{"formula": "Ag", "case": "(0001) slab, about 7 Å thick, with gold in place of the outermost silver", "xc": "PBEsol", "electronic density of states near the Fermi level (within about 0.2 eV) [states/eV per atom]": 0.308}
{"formula": "MoSeTe", "sg": "#187", "case": "neutral Mo-on-Se antisite defect (Mo_Se), 24-atom supercell", "xc": "LDA", "maximum spin magnetic moment on a single atom [Bohr magnetons]": 1.254}
{"formula": "CoCuSi4", "sg": "#166", "case": "(11-20) surface, 7.8 Å thin film", "xc": "PBE", "mean NN distance [Å]": 2.325, "slab thickness between the outermost nuclei [Å]": 6.120, "minimum distance between any two atoms [Å]": 2.260}
{"formula": "GaAl2P3", "sg": "P3m1", "case": "(11-20) surface, 7.7 Å film", "xc": "PET-OMAD-S+D3(BJ) (machine-learned potential)", "surface formation energy [J m⁻²]": 1.3}